Calculated properties

formula & space group & system & theory & result \\
\hline
rhombohedral RaSeSrTe & #160 & - & HSE06 & theoretical band gap 2.59 eV \\
orthorhombic F$_6$NO$_2$Pt & #65 & at 3 gigapascals & r2SCAN+D3(BJ) & density of states within about 0.2 eV of the Fermi level 0.524 states/eV per atom; spin polarisation near the Fermi level -93.70 %; largest spin moment on one atom 0.412 μB \\
trigonal Al$_9$Mo$_2$Rh & #149 & - & PBEsol & density of states within about 0.4 eV of the Fermi level 0.352 states/eV per atom; shear modulus (Hill average) 78.28 GPa; Young's modulus (Hill average) 198.1 GPa; elastic constant C11 228.7 GPa; elastic constant C12 99.49 GPa; elastic constant C13 86.80 GPa \\
chalcopyrite MgP$_2$Si & - & uniaxial strain ∥ [100]: +2% & PBEsol & energy relative to the unstrained cell 1.794 meV/atom; uniaxial stress, positive in tension 1.428 GPa \\
monoclinic N$_6$Zn & #5 & (001) in-plane biaxial strain of -1.6% & optB88-vdW & theoretical band gap 3.50 eV \\
rhombohedral AsGa$_4$In$_3$P$_6$ & #160 & (0001) in-plane biaxial strain of +3%, no out-of-plane cell relaxation & HSE06 & theoretical band gap 1.15 eV \\
monoclinic Al$_2$B$_2$GaN$_5$ & #8 & - & MACE-MPA-0 (machine-learned potential) & formation energy -0.92 eV per atom \\
SrAg2PbGe & Imm2 & - & HSE06 & lowest optical phonon at the zone centre (negative if imaginary) 58.83 cm⁻¹ \\